{"compound": "Al3P2As", "space_group": "C2/m, monoclinic", "system": "C2/m site ordering", "method": "DFT-LDA", "near-Fermi-level density of states (DOS, window half-width ≈ 0.4 eV) [states/eV per atom]": 0.338}
{"compound": "TiTa2Sr3O9", "space_group": "P-3m1, trigonal", "method": "r²SCAN", "near-Fermi-level density of states (DOS, window half-width ≈ 0.4 eV) [states/eV per atom]": 0.230}
{"compound": "TaNb2MoS8", "space_group": "Pmm2", "method": "DFT-LDA", "near-Fermi-level density of states (DOS, window half-width ≈ 0.4 eV) [states/eV per atom]": 0.589}
{"compound": "Al2Fe5Si", "space_group": "Fmmm, orthorhombic", "method": "GGA-PBEsol", "near-Fermi-level density of states (DOS, window half-width ≈ 0.4 eV) [states/eV per atom]": 0.760, "maximum site-projected spin moment [Bohr magnetons]": 2.107}
{"compound": "TiNbRh6Tl4", "space_group": "Cmmm", "method": "HISS+SOC", "near-Fermi-level density of states (DOS, window half-width ≈ 0.4 eV) [states/eV per atom]": 0.353}
{"compound": "Pb3Sc6Cd2Mg", "space_group": "C2/m, monoclinic", "method": "HSE", "near-Fermi-level density of states (DOS, window half-width ≈ 0.4 eV) [states/eV per atom]": 0.723}
{"compound": "Nb3Si5C8", "space_group": "P3m1, trigonal", "method": "LAK", "near-Fermi-level density of states (DOS, window half-width ≈ 0.4 eV) [states/eV per atom]": 0.314}
{"compound": "ordered Ag4Al1.5Ga1.5", "space_group": "Pm, monoclinic", "system": "Pm ordering, 42% unlike pairs", "method": "HSE", "near-Fermi-level density of states (DOS, window half-width ≈ 0.4 eV) [states/eV per atom]": 0.242}
{"compound": "Ru2Co2Hf3Si5", "space_group": "Pmm2, orthorhombic", "system": "fixed Hf3Co2Ni2Si5 cell", "method": "r²SCAN", "near-Fermi-level density of states (DOS, window half-width ≈ 0.4 eV) [states/eV per atom]": 0.412}
{"compound": "Au3Pd4Cr", "space_group": "I4/mmm, tetragonal", "system": "NSP calculation", "method": "r2SCAN-L", "near-Fermi-level density of states (DOS, window half-width ≈ 0.4 eV) [states/eV per atom]": 1.228, "energy referenced to the state obtained from a ferromagnetic (FM) initial guess [meV per Cr atom]": 1401}
{"compound": "CrLaO4", "space_group": "I41/a, tetragonal", "method": "GGA-PBEsol", "near-Fermi-level density of states (DOS, window half-width ≈ 0.4 eV) [states/eV per atom]": 0.394, "spin polarisation near the Fermi level [%]": 96.00, "maximum site-projected spin moment [Bohr magnetons]": 0.732}
{"compound": "VMoCr2N4", "space_group": "P-6m2, hexagonal", "system": "P-6m2 ordering, 18% unlike pairs", "method": "WC", "near-Fermi-level density of states (DOS, window half-width ≈ 0.4 eV) [states/eV per atom]": 0.531}
{"compound": "Mo2TaHfZr4C8", "space_group": "C2/m, monoclinic", "system": "biaxial ε∥ = -1%, (001) plane", "method": "GGA-PBEsol", "near-Fermi-level density of states (DOS, window half-width ≈ 0.4 eV) [states/eV per atom]": 0.327, "E(ε) − E(0) [meV per atom]": 4.232, "average of the two in-plane principal stresses (tension taken as positive) [GPa]": -5.756}
{"compound": "Ru2CuPt2Co2", "space_group": "Pm, monoclinic", "method": "GGA-PBEsol", "near-Fermi-level density of states (DOS, window half-width ≈ 0.4 eV) [states/eV per atom]": 1.171, "spin polarisation near the Fermi level [%]": -15.51, "maximum site-projected spin moment [Bohr magnetons]": 1.779}
{"compound": "Ir5CrSc6", "space_group": "Immm, orthorhombic", "system": "pressurized to 1.5 GPa", "method": "r²SCAN", "near-Fermi-level density of states (DOS, window half-width ≈ 0.4 eV) [states/eV per atom]": 0.311, "spin polarisation near the Fermi level [%]": 16.89, "maximum site-projected spin moment [Bohr magnetons]": 3.583}
{"compound": "Ti2HfSi3", "space_group": "P-1, triclinic", "method": "r²SCAN", "near-Fermi-level density of states (DOS, window half-width ≈ 0.4 eV) [states/eV per atom]": 0.398, "ΔE vs. C2 order [meV per atom]": -1.647}